DFT results

Experimentally, SnO2 (P42/mnm) has an electron affinity of 4.9 eV. PBE+D3 predicts that a (100)-oriented surface of SnO2 (space group I4/m) (10.8-Å-thick slab) has a CBM depth below vacuum of 6.94 eV.

r2SCAN gives a (0001)-oriented surface of Tl6TeO6 (space group R-3) (7.5-Å-thick slab) a CBM depth below vacuum of 3.65 eV.

PBE+D3(BJ) predicts that a (11-20)-oriented surface of ordered HgSe0.5Te0.5 (space group P3m1) (6.7-Å-thick slab) has a CBM depth below vacuum of 3.98 eV.

Experiment gives AlN (P63mc) an electron affinity of 1.9 eV. PBE predicts that a (10-10)-oriented surface of AlN (10.8-Å-thick slab) has a CBM depth below vacuum of 3.02 eV.

PBE gives a (100)-oriented surface of tetragonal WMgSr2O6 (11.3-Å-thick slab) a CBM depth below vacuum of 3.25 eV.

PBE+D3 predicts that a (11-20)-oriented surface of ordered Cd0.5Hg0.5S0.5Se0.5 (space group R3m) (4.3-Å-thick slab) has a CBM depth below vacuum of 4.07 eV.

r²SCAN+rVV10 gives a sheet of SnSb2Te4 (space group R-3m) (2 layers) a CBM depth below vacuum of 4.28 eV.

LDA gives the (100) surface of Mg3H2Cl4 (space group I4/mmm) (14.6 Å film) a CBM depth below vacuum of 3.82 eV.

Experiment gives PbSe (Fm-3m) an electron affinity of 4.2 eV. HSE06@PBE gives a sheet of PbSe (space group Cmcm) (2L) a CBM depth below vacuum of 3.22 eV.

RPBE predicts that the (11-20) surface of Cd2Hg2SeTe3 (space group R3m) (11.6 Å film) has a CBM depth below vacuum of 4.34 eV.

PBE0@PBE gives a sheet of Sn5ZnO6 (space group Pmm2) (1 layer) (remark: doubtful) a CBM depth below vacuum of 1.93 eV.

HSE06@PBE gives a (100)-oriented surface of ordered PbS0.8Se0.2 (space group C2/m) (12.3-Å-thick slab) (remark: doubtful: the step to a band edge, which was taken from another method's bands, may not hold here) a CBM depth below vacuum of 3.65 eV.